Calculated properties

the reaction MoBr4* + SiH3* → MoBr3* + SiH3Br* on Si-terminated hexagonal MoSi2(10-11) by RPBE//rev-vdW-DF2 (remark: the surface itself rearranges; the path's real top is probably higher; only an estimate, as no saddle converged; further bonds break past the saddle) -> E_a relative to separately adsorbed reactants 0.45 eV
BF* + H* → HF* + B* on Ir(100) by RPBE//rev-vdW-DF2 -> E_a relative to separately adsorbed reactants 1.95 eV
reaction Ru(chd)(CO)3* + O* → Ru(cyclo[CH2CHCHCHCHCH])(CO)3* + OH* on Ru(10-15) precovered with 5.9 O per nm², 1.69 nm² cell, chd: 1,3-cyclohexadiene by rev-vdW-DF2 (remark: this method missed its lab check on clean surfaces' barriers; a ligand is bound by another atom than usual; the layer rearranges into a higher form than its reference, and a lower one may exist; an adsorbed state may be short-lived; the search may have missed a lower arrangement of the layer) -> E_a relative to separately adsorbed reactants 1.27 eV
reaction HfCp(NH)Cl2* + H* → HfCp(NH)Cl* + HCl* on Hf/N-terminated HfN(100) by RPBE//rev-vdW-DF2 (remark: the surface itself rearranges; freeing the products takes more than this barrier; only an estimate, as no saddle converged; a reactant or product has no intact minimum) -> E_a relative to separately adsorbed reactants 1.41 eV